First-principles data

The (100) surface plane of InAlS₂ in I4/mcm, no. 140 (11.7 Å slab) was studied in PET-MAD-S 1.6 (machine-learned potential), where its γ_surf equals 0.15 J m-2. Within HSE06, K replacing Li in cation-ordered rock-salt trilithium niobate (on 1 of 12 sublattice sites) is found to have a calculated widest DOS gap near the Fermi level EF of 5.902 eV and a calculated E_LUMO − E_HOMO of 5.902 eV. The (110) surface of Cd2OSe in I-42d (3.9 Å film) was studied in LDA (remark: doubtful: it includes the strain energy of another functional's geometry), where its γ_surf equals 0.48 J m-2. VReCoPt in P2/m, no. 10 was studied in PBEsol (remark: doubtful: it relaxed to a cell whose proportions differ from the given one's by over 8%), where its average volume per atom equals 12.9 A^3/atom.